DFT (r2SCAN) gives a Zr–H defect pair (Zr_{Al}–H_{i}) in α-aluminum(III) oxide (lowest-energy configuration for each charge state) (remark: the supercell may bias an open shell's anisotropy; not checked against measurements) a dΔE_f/dε for (001) in-plane biaxial strain (positive in tension), q = -1, εF = 0 at the VBM of -600 meV/%, a minimum ∂E_form/∂ε over orientations, uniaxial tension along [100] with lateral relaxation, charge state -1, Fermi level at Ev of -218 meV/% and a maximum strain derivative of the defect formation energy over orientations, uniaxial tension along [100], charge state -1, Fermi level at the VBM of -204 meV/%.
DD-r²SCAN predicts that a La–H defect pair (La_{Hf}–H_{i}) in HfSiO4 (hafnium(IV) silicate) (#141) (lowest-energy configuration for each charge state) (remark: the supercell may bias an open shell's anisotropy; not checked against measurements) has a dΔE_f/dε for (001) in-plane biaxial strain (positive in tension), q = +1, εF = 0 at the VBM of -337 meV/%, a minimum ∂E_form/∂ε over orientations, uniaxial tension along [100] with lateral relaxation, charge state +1, Fermi level at Ev of -186 meV/% and a maximum strain derivative of the defect formation energy over orientations, uniaxial tension along [100], charge state +1, Fermi level at the VBM of -133 meV/%.
hybrid DFT (HSE06) gives a Li–Ti defect pair (Li_{Ga}–Ti_{Ga}) in beta-gallium sesquioxide (lowest-energy configuration for each charge state) (remark: the supercell may bias an open shell's anisotropy; not checked against measurements) a dΔE_f/dε for (001) in-plane biaxial strain (positive in tension), q = +1, εF = 0 at the VBM of -132 meV/% and a strain sensitivity of the charged-state formation energy at the VBM, q = +1, uniaxial tensile stress along [100], signed per unit tensile strain of -83 meV/%.